With DFT (r2SCAN), we obtain for an O atom (neighbours Ga at 1.82 Å (which has 3 O), Ga at 1.91 Å (5 O), Zn at 1.97 Å (5 O); 2.67 Å from the defect) at an O vacancy with one H 2.5 Å away (charge 0; as H on metal; the missing O was bonded to 2 Ga and 1 Zn; the metals nearest to the vacant site are Ga at 1.7 Å, Ga at 1.8 Å, Zn at 2.4 Å, Ga at 2.9 Å and Ga at 3.1 Å) in amorphous Ga-Zn oxide (Ga:Zn = 5:1) (remark: a learned potential made the glass; this form is never the stable one in HSE06) a s-channel spin population in the atom's projector augmented-wave sphere of 0.003 electrons and a p-projected spin density integrated over the atomic PAW sphere of 0.062 electrons.
With LAK with a full core hole on r²SCAN geometries, we obtain for an O atom (of a hydroxyl; neighbours Ga at 1.88 Å (which has 4 O), In at 2.18 Å (6 O); H at 0.969 Å; 0.97 Å from the defect) at interstitial H (charge +1; as a hydroxyl; nearest metals Ga at 2.4 Å, In at 2.6 Å, Zn at 2.7 Å, Ga at 2.9 Å and Zn at 3.4 Å) in underdense amorphous InGaZnO4 of density 5.24 g/cm³ (1 eV broadening, energies calibrated against the measured ZnO peak) (remark: such values missed their lab check; a learned potential made the glass) an O K-edge absorption onset at a cross section of 0.25 Mb of 533.65 eV, a center of gravity of the O K-edge absorption from 528 to 548 eV of 539.39 eV, an O K-edge XAS peak position (1st of 3 peaks) of 535.8 eV, an O K-edge XAS peak position (peak 2 of 3) of 540.3 eV and an E_peak (O K-edge absorption, peak 3 of 3) of 546.4 eV.
With r²SCAN with semicore states, we obtain for an O atom (bonded to 3 In and 1 Zn at 2.02 to 2.18 Å) in amorphous InGaZnO_x (In/Ga/Zn molar ratio 5/1/6) (quenched structure 6, no defects) (remark: such values missed their lab check; a learned potential made the glass) a ¹⁷O quadrupolar coupling constant C_Q of 2.05 MHz.
With DFT-PBEsol, we obtain for a single layer of SnS-type SnSiSSe with Si and S in the upper sublayer and Sn and Se in the lower sublayer (uniform P reversal, clamped lattice) (remark: not checked against measurements; the gap closes away from the polar form, so it's sensitive to the k-mesh) a polarization switching barrier of 543.18 meV per 4-atom cell.
Calculations on the reaction CH3OH* → CH3* + OH* on Ir(211) precovered with 12.8 F per nm² (1.09 nm² cell) with harmonic transition-state theory on RPBE//rev-vdW-DF2 (remark: the layer rearranges into a higher form than its reference, and a lower one may exist; the barrier may be far too high, as the path may not begin at the reactant's lowest pose) yield a log₁₀(k_−1/s⁻¹), reverse step, per site with θ = 1 for each reacting adsorbate, T = 300 °C of 8.3.
Calculations on the band of the O-H stretch of OH bonded to Si (one mode per cell) at the reacting site before the step O-SiMe3* + Sn(NMe2)4 → O-Sn(NMe2)3* + SiMe3(NMe2) (earlier: SiMe3(NMe2) binds at O-H and loses NMe2 as HNMe2) on (101) surface of α-cristobalite SiO2 with 4.9 Q³ silanols/nm² (lateral cell size 1.6 nm²) with rev-vdW-DF2 yield a mean length of the bonds involved in the stretch of 0.974 Å.
Calculations on an O atom (bonded to 1 C at 1.24 Å and 1 In at 2.28 Å with an angle of 128°; bonded to the added C; 1.5 Å into the amorphous InGaZn4O7 from the interface) at C on O's site with added H (charge +7; 2.8 Å into the amorphous InGaZn4O7 from the interface) in a stack of a-Al2O3/a-InGaZn4O7 stack with PBEsol ΔSCF on HSE06 geometries (remark: atoms' shifts narrowly missed their lab check; one small model of the interface; includes a wider rearrangement of the stack; an unsure alignment; atoms move off their sites) yield an O 1s core-level shift (CLS) referenced to the same atom in the defect-free cell of 2.12 eV, an O 1s initial-state shift referenced to the same atom without the defect of 2.07 eV and a screening part of the defect-induced O 1s core-level shift (same atom, with vs. without the defect) of 0.05 eV.
Calculations on Pt(i) in ZnTe (zinc telluride) with hybrid DFT (HSE06) (remark: a lower state may be missing; this method missed its lab check) yield a most positive stable charge state of 1 e and a lowest charge state that is stable of 0.00 e.
With HSE06 on r²SCAN+rVV10 geometries, we obtain for Y replacing Ga at the 180° (11-20) DW in wurtzite-phase GaN (armchair polarity-inversion boundary, defect charge 0, one per 114 Å² of interface, migration without kinks or bulging) (remark: not checked against measurements) a migration barrier for the domain-wall step through the defect, easier direction of 2.006 eV, an activation energy for the domain wall to step through the defect (harder direction) of 2.006 eV, a ΔE_barrier for the DW to pass the defect, overall, easier direction of 2.382 eV, an overall migration barrier of the domain wall past the defect in the harder direction of 2.382 eV and a clean-wall barrier for an equal wall area of 2.262 eV.
With LC-ωPBE-D3(BJ)/SMD//B3LYP-D4, we obtain for the aqueous cleavage of the Si-N bond of SiF3-N(SiH3)2 (a cluster model of silicon nitride) by F⁻ (4 further explicit waters, etchant at 1 mol/L, associative path) (remark: this method missed its lab check) a Gibbs free energy of the fourth transition state (Si-N bond cleavage) relative to the separated reactants at 25 °C of -28.6 kJ/mol and a Gibbs free energy of the product complex relative to the separated reactants at 25 °C of -52.9 kJ/mol.
With r²SCAN+rVV10, we obtain for the band of the O-H stretch of weakly hydrogen-bonded OH bonded to three La (the lower in wavenumber of 2 such; one mode per cell) at the reacting site after the step O-H* + HfCl4 → O-HfCl3* + HCl on hydroxylated (0001) surface of hexagonal La2O3 with 10.0 OH groups per square nanometer (lateral cell size 1.2 nm²) (remark: such values missed their lab check in r2SCAN+rVV10; one of several forms of this termination; the product may have lower forms) a band position (harmonic approximation) of 3677 cm⁻¹ and a harmonic wavenumber with deuterium substituted for hydrogen of 2676 cm⁻¹.
With rev-vdW-DF2, we obtain for an ordered monolayer of the phosphonic acid C11H26NO3P (R-PO(OH)2 → RPO3H* + ½ H2, R = 11-aminoundecyl) on bare W(110) (4.04 molecules per nm², 2 per cell) a number of gauche defects in the chains of 0 per cell, an average number of bonds anchoring the adsorbate to the surface of 3 per molecule and a mean d(O_mol–W_surf) of 2.28 Å.
Calculations on a Hf(Zr)-N(O) pair in monoclinic zirconia (charge +2, spin 1/2, on the O site with 3 Zr at a mean 2.09 Å, about C1 symmetry, nucleus: Hf with 6 O at 2.06 to 2.25 Å and 1 N at 2.24 Å, part of the defect, 2.24 Å from the atom with the most spin) with hybrid DFT (HSE06) (remark: the isotropic part lacks core polarization) yield a ¹⁷⁷Hf A-tensor eigenvalue of smallest magnitude of -14.4 MHz, an intermediate-magnitude principal value of the ¹⁷⁷Hf hyperfine tensor of -14.9 MHz and a ¹⁷⁷Hf A-tensor eigenvalue of largest magnitude of -17.1 MHz.
Calculations on gaseous ZnEt2(OH2) (name: aquadiethylzinc) with binary-encounter-Bethe (BEB) theory on G0W0 levels//ωB97X-D3(BJ) (remark: not checked against measurements) yield an electron energy at the ionization cross section maximum of 79 eV.
With LAK on r²SCAN geometries, we obtain for an O atom (bonded to 1 In and 2 Ga at 1.83 to 2.14 Å) in amorphous oxide of In and Ga in the atomic ratio 1:5 (quenched structure 4, no defects) (remark: such values missed their lab check; a learned potential made the glass) a ¹⁷O quadrupolar coupling constant C_Q of 3.65 MHz.
Calculations on an H atom (neighbours Ga at 1.56 Å (which has 3 O); nearest O at 2.79 and 2.82 Å) at an O vacancy holding one H (charge +1; as H on metal; the missing O was bonded to 3 Ga; nearest metals Ga at 1.9 Å, Ga at 2.2 Å, Ga at 2.2 Å, Ga at 3.2 Å and Ga at 3.4 Å) in amorphous Ga2O3 with DFT (r2SCAN) (remark: such values missed their lab check, which had only other elements; a learned potential made the glass) yield a C_Q(²H) of 0.078 MHz and an electric field gradient asymmetry parameter of 0.09.
Calculations on a Fe(Ga)-V(N) pair in GaN (gallium nitride) (net magnetization 4 μB (q = 0), 3 μB (q = -1)) with DFT (r2SCAN) (remark: from an extrapolated curve; such barriers missed their lab check, and real ones can be far lower) yield a classical hole capture barrier at charge -1 from the configuration coordinate diagram of 0.46 eV.
With RPBE//r²SCAN+rVV10, we obtain for the reaction SiH2Cl2(g) → SiH2Cl* + Cl* (dissociative adsorption; SiH2Cl goes to the P atom and Cl to the Ge atom) at the two atoms of one dimer (bare Ge and bare P) on otherwise H-covered Ge(001)-2×1 (2.56 nm² cell) (remark: not checked against measurements) a reactant adsorption energy (negative if bound) of 0.25 eV and an energy of the product relative to the separated reactants of 0.52 eV.
With HSE06 on r²SCAN+rVV10 geometries, we obtain for polar orthorhombic (Pca21) Hf0.5Zr0.5O2 with La on 12.5% of the cation sites and compensating vacancies on 3.12% of the O sites ((001) film, 0% biaxial strain, Hf14Zr14La4O62 SQS cell, homogeneous polarization switching via Pbcm with O crossing the cation planes) (remark: not checked against measurements; includes an atom's hop to another site) a ferroelectric switching barrier of 195.5 meV per formula unit.
With DFT (r2SCAN), we obtain for a recoiling F atom in AlF3 (α-AlF3 structure, bonded to 2 Al, 176-atom cell at 0 K, kicked about 3° off [0001], 54° from pointing at a bonded neighbour, on a line that passes 0.8 Å from the F atom 4.1 Å ahead, one trajectory after a recoil of 15.7 eV) (remark: not checked against measurements) an E_stored (relaxed defect configuration) of 5.45 eV.
With DD-r²SCAN, we obtain for N(B) in BN (boron nitride) (space group F-43m, cubic) (total spin moment of 1 μB in the -1 charge state and 0 μB in the -2 charge state, with a metastable structure in the -2 charge state) (remark: such values missed their lab check) an emission bandwidth at 0 K for hole capture by a center of charge -2 of 0.60 eV.
Calculations on Ir at the Σ9 (114)[1-10] symmetric tilt grain boundary in bcc Mo (one solute atom per 0.84 nm²) with DFT (r2SCAN) (remark: not checked against measurements) yield an energy change on moving the solute from a substitutional site in bulk Mo to its most stable site on either fracture surface of -1.22 eV.
Calculations on a vacuum-separated Hf0.5Zr0.5O2 (100) slab containing 6 cation planes and constructed from the non-centrosymmetric orthorhombic structure (space group Pca2_1) (polar axis c, Hf and Zr in alternate planes, 1×2 cell, bare, doped with 1 Ta for Hf and 1 N for O per 51 Å² cell, dopants in the second cation layer at the face with the lower vacuum level before doping) with PBEsol on r²SCAN+rVV10 geometries (remark: not checked against measurements; the doped film is only metastable) yield a Ta solution energy with monoclinic TaON as source and monoclinic HfO2 as sink of 0.403 eV per Ta and a dopant-induced change in the vacuum energy difference across the slab (surface with higher E_vac before doping minus the opposite surface) of 0.07 eV.
With HSE06 ΔSCF on r²SCAN+rVV10 geometries, we obtain for a Si atom (bonded to 4 O, and to O of the surface) of intact adsorbed Si(OEt)4 on pristine MgO (100) facet (coverage = 0.71/nm2) (remark: not checked against measurements) a core-level Si 2p3/2 binding-energy shift (relative to Si bonded to 4 O in gaseous Si(OEt)4) of -0.42 eV.